Sr3Ga3Si2 (Cmcm) / DFT (r2SCAN) (remark: metallic, and in good metals electrons carry most of the heat) / bulk over shear modulus 1.36 / longitudinal sound speed 4.72 km/s / transverse sound speed 2.88 km/s / mean sound speed 3.18 km/s / Debye temperature 321 K / minimum lattice thermal conductivity 0.67 W/(m K)
LaPt2CuGa (I-4m2) / DFT (r2SCAN) (remark: metallic, and in good metals electrons carry most of the heat) / bulk over shear modulus 6.58 / longitudinal sound speed 3.63 km/s / transverse sound speed 1.29 km/s / mean sound speed 1.47 km/s / Debye temperature 163 K / minimum lattice thermal conductivity 0.48 W/(m K)